Simulation summary

bare amorphous InGaZnO4, surface O atom (bonded to Ga, and to Si of the adsorbate; 0.3 Å below the adsorbate-free surface's top heavy atom) beside reacted SiHCl3 (split into Cl2HSi (on O and Zn) and Cl (on Ga)), coverage 0.86 per nm² by r²SCAN on r²SCAN+rVV10 geometries (remark: one small patch, and a learned potential made the glass; other products may be lower) → Q_Bader of O (ground state) -1.46 e, Bader charge of O with the core hole (hole charge included) -0.84 e